First-principles data

We ran PBEsol on KGaH2 [Cmcm] and found that its elastic Debye temperature is 277.6 K.
We ran PBEsol on NaY2AgSe4 [P2/m] and found that its elastic Debye temperature is 234.9 K.
We ran PBEsol on BaSnS3 [C2/m] and found that its elastic Debye temperature is 222.7 K.
When Rh3Pd3Zn3In2Ga [Cmm2] is calculated with PET-OMat-S (machine-learned potential), the elastic Debye temperature is 279.6 K.
When LiTlZrF6 [P312] is calculated with PBEsol, the elastic Debye temperature is 199.4 K.
When VAu3 [P4/mmm] is calculated with PBEsol (remark: not the ground state; doubtful), the elastic Debye temperature is 220.2 K.
When Ti2Nb4N3 [Cm] is calculated with PBEsol, the elastic Debye temperature is 598.0 K.
We ran PBEsol on TaMo2VSi4 [Pmm2] and found that its elastic Debye temperature is 355.7 K.
We ran PBEsol on Li5CuO4 [C2/m] and found that its elastic Debye temperature is 624.7 K.
When Ba2Mg2As2O [P63/mmc] is calculated with PBEsol, the elastic Debye temperature is 291.5 K.
When CrRh [P4/mmm] is calculated with HSE06, the elastic Debye temperature is 590.5 K.
When LaAgMgIn4 [P4/mmm] is calculated with PET-OMAD-S (machine-learned potential), the elastic Debye temperature is 228.8 K.
When Cd6HgS6Se [R3m] is calculated with PBEsol, the elastic Debye temperature is 203.4 K.
When MgHfPtZn [F-43m] is calculated with PBEsol, the elastic Debye temperature is 270.8 K.
We ran PBEsol on MgInAlTe4 [I-4] and found that its elastic Debye temperature is 180.5 K.
When Y4NS3 [Cmmm] is calculated with HSE06, the elastic Debye temperature is 459.8 K.
When ZrPd2Cu [I4/mmm] is calculated with PBEsol, the elastic Debye temperature is 351.4 K.
When Ti3Ir2CuGaAl2 [Amm2] is calculated with PBEsol, the elastic Debye temperature is 433.1 K.
When K2MgHfTe4 [I-42m] is calculated with PBEsol, the elastic Debye temperature is 150.7 K.
We ran HSE06 on Pd3In [Pmmn] and found that its elastic Debye temperature is 248.8 K.
We ran PBEsol on Sc2SiGeO7 [Cm] and found that its elastic Debye temperature is 570.9 K.
We ran PBEsol on perovskite MgGeO3 and found that its elastic Debye temperature is 747.0 K.
When MgZn2Se3 [I-4m2] is calculated with PBEsol, the elastic Debye temperature is 257.4 K.
When BaGaAlSe4 [P4/nbm] is calculated with PBEsol, the elastic Debye temperature is 206.2 K.
When BaPdO3 [P6322] is calculated with SG4, the elastic Debye temperature is 316.3 K.
We ran PET-MAD-S 1.6 (machine-learned potential) on Ga2Al2N3P [Cmm2] and found that its elastic Debye temperature is 663.2 K.
When Zn4SSe2Te [Amm2] is calculated with PET-OMat-S+D3(BJ) (machine-learned potential), the elastic Debye temperature is 259.8 K.
When KHI2 [I4/mcm] is calculated with PBEsol, the elastic Debye temperature is 128.6 K.
We ran GFN1-xTB (tight binding) on GaB3N3P [R3m] and found that its elastic Debye temperature is 890.8 K.
When BaPbTi2O6 [Pmm2] is calculated with PBEsol, the elastic Debye temperature is 431.9 K.
We ran r²SCAN on Ba2CrSbO6 [Fm-3m] and found that its elastic Debye temperature is 560.1 K.
When Pd2AlSn3 [Pn-3m] is calculated with r²SCAN, the elastic Debye temperature is 226.6 K.